Computed values

MS1 run on TiNiZn5 [P4/mmm], +0.8% biaxial strain in the (001) plane finished: density of states within about 0.2 eV of the Fermi energy = 0.421 states/eV per atom
AM05 run on PdPt2AgO6 [Cmmm, No. 65], +2.4% biaxial strain in the (001) plane finished: density of states within about 0.2 eV of the Fermi energy = 0.392 states/eV per atom, E(ε) − E(0) = 14.10 meV per atom, average in-plane normal stress (+ tensile, − compressive) = 7.876 GPa
DFT-LDA run on Ca2V2N3 [C2/m, No. 12], on the lattice of Ca2Fe2N3 finished: density of states within about 0.2 eV of the Fermi energy = 0.334 states/eV per atom
WC run on PtAlIn [P4/nmm, No. 129], +2.25% uniaxial strain along [100] finished: density of states within about 0.2 eV of the Fermi energy = 0.391 states/eV per atom
GGA-PBEsol run on TiVB2 [Pmc21, No. 26], at 15 GPa finished: density of states within about 0.2 eV of the Fermi energy = 0.406 states/eV per atom
GGA-PBEsol run on TiMoCo [Imm2], on the lattice of WMoCo finished: density of states within about 0.2 eV of the Fermi energy = 1.137 states/eV per atom, Fermi-surface average of v_F = 2.385 10⁵ m/s, Hill shear modulus = 55.69 GPa, E_VRH = 152.6 GPa, isotropic Poisson ratio (VRH) = 0.370, polycrystalline longitudinal elastic wave velocity v_l = 5.769 km s⁻¹
SCAN run on RbMnTe2 [I-4m2] finished: density of states within about 0.2 eV of the Fermi energy = 0.382 states/eV per atom, Fermi-surface average of v_F = 4.150 10⁵ m/s, DOS spin polarization near E_F = 99.99 %, maximum local spin moment = 4.047 μ_B
r²SCAN+D3(BJ)-ATM run on Sr5Pd [P4/mmm, No. 123] finished: density of states within about 0.2 eV of the Fermi energy = 0.873 states/eV per atom
HSE run on Sc5SiSeS3 [Cm, No. 8], -3.6% biaxial strain in the (010) plane finished: density of states within about 0.2 eV of the Fermi energy = 0.317 states/eV per atom, E(ε) − E(0) = 41.21 meV per atom, average in-plane normal stress (+ tensile, − compressive) = -10.93 GPa
r²SCAN run on TiNiSi3 [Cmmm] finished: density of states within about 0.2 eV of the Fermi energy = 0.261 states/eV per atom
PBEsol+SOC run on Pd8Cu [I4/mmm] finished: density of states within about 0.2 eV of the Fermi energy = 1.652 states/eV per atom
DFT-LDA run on CSi4 [Imm2], +4.5% biaxial strain in the (001) plane (remark: doubtful: the k-mesh, or the interpolation on it, may be too coarse) finished: density of states within about 0.2 eV of the Fermi energy = 0.047 states/eV per atom
HSE06+D3(BJ) run on Hf2ReS3Se3 [Cm, No. 8], -0.5% biaxial strain in the (001) plane finished: density of states within about 0.2 eV of the Fermi energy = 0.110 states/eV per atom, E(ε) − E(0) = 0.424 meV per atom, average in-plane normal stress (+ tensile, − compressive) = -0.664 GPa
r²SCAN run on FeCo2Ga3 [P4/mmm, No. 123] (remark: doubtful: it relaxed to a cell whose proportions differ from the given one's by over 8%) finished: density of states within about 0.2 eV of the Fermi energy = 0.456 states/eV per atom, DOS spin polarization near E_F = -46.98 %, Hill shear modulus = 65.73 GPa, E_VRH = 168.1 GPa, single-crystal elastic constant C11 = 173.1 GPa, single-crystal elastic constant C12 = 97.35 GPa
DFT-LDA run on Pt2Al3 [P-3m1], +2.4% uniaxial strain along [0001], other dimensions held finished: density of states within about 0.2 eV of the Fermi energy = 0.169 states/eV per atom, E(ε) − E(0) = 8.459 meV per atom, σ_uniaxial (tensile > 0) = 6.975 GPa
GGA-PBEsol run on CoIrNiSi6 [P3m1] finished: density of states within about 0.2 eV of the Fermi energy = 0.241 states/eV per atom
GGA-PBEsol run on TaV2 [Cmmm, No. 65], +0.8% uniaxial strain along [100] finished: density of states within about 0.2 eV of the Fermi energy = 1.600 states/eV per atom, E(ε) − E(0) = 0.476 meV per atom, σ_uniaxial (tensile > 0) = 1.008 GPa
optB88-vdW run on Ti5ZnGa2 [I4/mmm, No. 139] finished: density of states within about 0.2 eV of the Fermi energy = 0.961 states/eV per atom
rev-vdW-DF2 run on Pt5Sn2 [P4/mmm], -1% uniaxial strain along [110] finished: density of states within about 0.2 eV of the Fermi energy = 0.206 states/eV per atom
r²SCAN+rVV10 run on TiMoReSe6 [P3m1, No. 156] finished: density of states within about 0.2 eV of the Fermi energy = 0.371 states/eV per atom, maximum local spin moment = 0.650 μ_B
OFR2 run on Ca2Ir4InGe3 [P-4m2, No. 115], -1.2% uniaxial strain along [001] finished: density of states within about 0.2 eV of the Fermi energy = 0.431 states/eV per atom
GGA-PBEsol run on Sc5Ni [C2/m] finished: density of states within about 0.2 eV of the Fermi energy = 1.339 states/eV per atom
GGA-PBEsol run on PoCl2 [P4/mmm, No. 123], started as Pmmm finished: density of states within about 0.2 eV of the Fermi energy = 0.495 states/eV per atom, Fermi-surface average of v_F = 8.119 10⁵ m/s, single-crystal elastic constant C11 = 99.75 GPa, single-crystal elastic constant C12 = 14.46 GPa, single-crystal elastic constant C13 = 30.76 GPa, single-crystal elastic constant C33 = 104.3 GPa
GGA-PBEsol run on SrCoAl2 [Cmcm, No. 63] finished: density of states within about 0.2 eV of the Fermi energy = 0.658 states/eV per atom, Hill shear modulus = 38.38 GPa, E_VRH = 94.54 GPa, isotropic Poisson ratio (VRH) = 0.232, polycrystalline longitudinal elastic wave velocity v_l = 5.153 km s⁻¹, transverse sound velocity v_t of the polycrystalline aggregate = 3.046 km s⁻¹
r²SCAN-L run on PtPd2Al [Fmmm, No. 69] finished: density of states within about 0.2 eV of the Fermi energy = 0.568 states/eV per atom
PBEsol+SOC run on U2N2S [P-3m1, No. 164] finished: density of states within about 0.2 eV of the Fermi energy = 1.575 states/eV per atom, maximum local spin moment = 0.865 μ_B, magnitude of the largest atomic orbital magnetic moment = 1.440 μ_B; vs measured: ordered moment 1.3 μB (for U, 4.2 K)
vdW-DF-cx run on Sc2FeAl4Ga2 [I4/mmm], on the lattice of Sc2FeAl4Si2 finished: density of states within about 0.2 eV of the Fermi energy = 0.497 states/eV per atom
GGA-PBEsol run on Co2NiIrAl4 [Pmm2] finished: density of states within about 0.2 eV of the Fermi energy = 0.520 states/eV per atom, DOS spin polarization near E_F = 7.65 %, Hill shear modulus = 62.10 GPa, E_VRH = 168.6 GPa, maximum local spin moment = 0.388 μ_B, isotropic Poisson ratio (VRH) = 0.357
revTPSS run on FeMn [Pmma, No. 51] (remark: doubtful) finished: density of states within about 0.2 eV of the Fermi energy = 1.177 states/eV per atom, Fermi-surface average of v_F = 3.077 10⁵ m/s
HSE run on CaMgNiGa2 [P4/mmm], at 6 GPa finished: density of states within about 0.2 eV of the Fermi energy = 0.333 states/eV per atom
AM05 run on LaPtAlGe [Cmcm, No. 63], -2% uniaxial strain along [010] finished: density of states within about 0.2 eV of the Fermi energy = 0.618 states/eV per atom
HSE run on YRu2Cd3 [P6/mmm, No. 191] finished: density of states within about 0.2 eV of the Fermi energy = 0.784 states/eV per atom, single-crystal elastic constant C11 = 103.6 GPa, single-crystal elastic constant C12 = 135.7 GPa, single-crystal elastic constant C13 = 81.39 GPa, single-crystal elastic constant C33 = 217.8 GPa, single-crystal elastic constant C44 = 46.51 GPa